DFT results

* Hf4AuAgAl6 (C2/m), neutral Au-on-Hf antisite (next to 2 Ag, 9 Al, 1 Au and 4 Hf), 36-atom cell: PBEsol average nearest-neighbor outward relaxation at the defect site 0.016 Å, maximum change in position of a host atom 0.150 Å